Calculated properties

crystal	space group	case	functional	remark	result
CoMn₂O₆	C2/m	two-dimensional (2D) nanosheet, 1-layer	DFT (r2SCAN)	not the ground state	net magnetic moment μ 0.78 μ_B/atom
TiCr₂Ag₂Se₆	P-31m	-	MACE-MPA-0 (machine-learned potential)	without LO-TO splitting	highest Γ-point phonon frequency 236 cm^-1
Hf3ZrTiN5	R3m	C substituting for N (site 2 of 5), 1 in 20	DFT (r2SCAN)	-	substitution energy 1.18 eV
AlGaTeS	P3m1	Bi atom occupying a Te lattice site, 1 of 9 replaced	DD-r²SCANH	doubtful: the k-mesh, or the interpolation on it, may be too coarse	calculated largest eigenvalue gap in the neighborhood of the Fermi level 0.592 eV; total spin magnetic moment of the cell 1 Bohr magnetons; highest spin magnetic moment among all atomic sites 0.207 Bohr magnetons
Pt₂YBaP₂	P-3m1	neutral native P interstitial, supercell size: 24 atoms, reference: pure elements	AM05	doubtful: it includes the strain energy of another functional's geometry	formation energy E_f 1.28 eV
(11-20) calcium nitride bromide surface	R-3m	slab thickness = 5.5 Å	DFT (PBEsol)	-	E_vac − E_VBM 2.93 eV
Ga₂Al₃N₃As₂	C2	-	MS-PBEl	-	heat of formation -0.50 eV/atom
RhAg7	Fm-3m	neutral Rh vacancy, 32-atom cell, Ag-rich	DFT (PBEsol)	-	formation energy E_f 1.27 eV